Computed values

Calculations on the gas-phase reaction TiF4(SMe2) → TiF4 + Me2S with PBE0-D3(BJ) (remark: not checked against measurements) yield a BDE_298 of 51.4 kJ/mol and a ΔS of reaction at T = 298 K and p = 1 bar of 142 J/(mol K).
With PBE0-D3(BJ), we obtain for the gas-phase reaction BMe2(OSiMe3) → BMe2 + OSiMe3 (remark: not checked against measurements) a BDE_298 of 601.8 kJ/mol and a ΔS of reaction at T = 298 K and p = 1 bar of 186 J/(mol K).
Calculations on the gas-phase reaction AlCl(OiPr)2 → AlCl(OiPr) + OiPr with ωB97M-V//PBE0-D3(BJ) (remark: not checked against measurements) yield a BDE_298 of 485.8 kJ/mol, a ΔG (298 K, 1 bar) of 428 kJ/mol, a ΔG (500 K, 1 bar) of 386 kJ/mol and a ΔG (700 K, 1 bar) of 344 kJ/mol.
Calculations on the gas-phase reaction CrO2(NEt2)2 → CrO2(NEt2) + NEt2 with ωB97M-V//PBE0-D3(BJ) (remark: not checked against measurements; unsure, as CCSD(T) disagrees) yield a BDE_298 of 208.0 kJ/mol, a ΔG (298 K, 1 bar) of 144 kJ/mol, a ΔG (500 K, 1 bar) of 100 kJ/mol and a ΔG (700 K, 1 bar) of 56 kJ/mol.
With PBE0-D3(BJ), we obtain for the gas-phase reaction YCl3(NMe3) → YCl3 + NMe3 (remark: not checked against measurements) a BDE_298 of 163.5 kJ/mol and a ΔS of reaction at T = 298 K and p = 1 bar of 162 J/(mol K).
Calculations on the gas-phase reaction Mn(MeCp)2 → Mn(MeCp) + MeCp with ωB97M-V//PBE0-D3(BJ) (remark: not checked against measurements; a ground state's spin is unsure) yield a BDE_298 of 301.9 kJ/mol, a ΔG (298 K, 1 bar) of 231 kJ/mol, a ΔG (500 K, 1 bar) of 183 kJ/mol and a ΔG (700 K, 1 bar) of 134 kJ/mol.
Calculations on the gas-phase reaction PdCl2(tmeda) → PdCl2 + tmeda (tmeda: tetramethylethylenediamine) with ωB97M(2)//PBE0-D3(BJ) (remark: not checked against measurements; far from the other functionals; spin-orbit coupling is treated only roughly) yield a BDE_298 of 352.3 kJ/mol.
With CCSD(T)//PBE0-D3(BJ), we obtain for the gas-phase reaction CCl → C + Cl a BDE_298 of 391.7 kJ/mol.